With HSE06 on r2SCAN geometries (VASP), we obtain for Ga_Si at the ESF on the (111) plane in cubic silicon (Si) [Fd-3m, no. 227] (charge -1) (remark: not checked against measurements) an E_seg at the site nearest the fault plane, negative for binding of -0.009 eV and a ΔE_seg (most favorable site near the fault, negative = segregation favored) of -0.030 eV.